tetragonal Cd4 O1 S3 in I-42m by r2SCAN+rVV10 => bulk modulus 73 GPa
trigonal As2 Mg4 O9 in P-3c1 by DFT-r2SCAN => bulk modulus 166 GPa
orthorhombic N4 Ta2 Y1 in Cmcm by DFT-r2SCAN => bulk modulus 268 GPa
monoclinic Be1 O7 Si2 Sr2 in C2/c by DFT-r2SCAN => bulk modulus 103 GPa
rhombohedral yttrium scandate (YScO3) in R3c by DFT-r2SCAN => bulk modulus 157 GPa
tetragonal Co1 V2 W1 in P4/mmm by DFT-r2SCAN => bulk modulus 226 GPa
orthorhombic Ni1 Si1 Ta3 W1 in Cmm2 by DFT-PBEsol => bulk modulus 249 GPa
ZnBe3O4 in I-42m by DFT-r2SCAN => bulk modulus 202 GPa
orthorhombic zinc sulphide (ZnS) in Pbam by DFT-r2SCAN => bulk modulus 73 GPa; vs experimental value: ZnS (zincblende, F-43m): bulk modulus 77 GPa
orthorhombic Al2 C9 O1 Si8 in Pmc21 by r2SCAN+rVV10 => bulk modulus 216 GPa
cubic Co1 Fe1 Mn1 Pt1 in F-43m by DFT-r2SCAN => bulk modulus 178 GPa
cubic Nb1 O1 Zr3 in Pm-3m by DFT-r2SCAN => bulk modulus 150 GPa
cubic O1 Tc2 Ti4 in Fd-3m by DFT-r2SCAN => bulk modulus 201 GPa
cubic Ta3 W4 Zr1 in Im-3m by DFT-r2SCAN => bulk modulus 234 GPa
tetragonal C3 Mo5 Ti3 in P4/mmm by DFT-r2SCAN => bulk modulus 251 GPa
corundum-type In2O3 in R-3c by DFT-r2SCAN => bulk modulus 176 GPa; vs experimental value: bulk modulus 215.1 GPa (hexagonal)